Calculations on Na3CmI6 [C2, monoclinic] with r²SCAN+rVV10 yield an average Bader charge of Na of 0.87 e, an average Bader charge of Cm of 1.81 e and an average Bader charge of I of -0.73 e.